{"compound": "Al", "space_group": "Fm-3m", "method": "vdW-DF-C09", "density of states within about 0.2 eV of the Fermi energy [states/eV per atom]": 0.385, "⟨vF⟩ [10⁵ m/s]": 14.93}
{"compound": "rhombohedral MgSnAs2", "space_group": "R3m", "method": "PBEsol", "remark": "doubtful", "density of states within about 0.2 eV of the Fermi energy [states/eV per atom]": 0.073}
{"compound": "cubic OsO3", "space_group": "Pm-3m", "method": "LAK", "density of states within about 0.2 eV of the Fermi energy [states/eV per atom]": 0.400, "⟨vF⟩ [10⁵ m/s]": 6.774}
{"compound": "trigonal CoNiGe", "space_group": "P3m1", "method": "r2SCAN", "density of states within about 0.2 eV of the Fermi energy [states/eV per atom]": 0.520, "spin polarization P close to the Fermi level [%]": -21.45, "highest spin moment of any atom [μ_B]": 1.343}